{"formula": "Si", "case": "chromium–gallium complex (Cr_i–Ga_Si), charge +1, spin 2, about Cs symmetry, nucleus: Si with 4 Si at 2.33 to 2.36 Å, 4.88 Å from the atom with the most spin", "xc": "PBEsol on HSE06 geometries", "remark": "the isotropic part lacks core polarization", "isotropic hyperfine constant a(²⁹Si) [MHz]": -7.16, "²⁹Si anisotropic hyperfine parameter b (with A∥ = a + 2b) [MHz]": -0.96}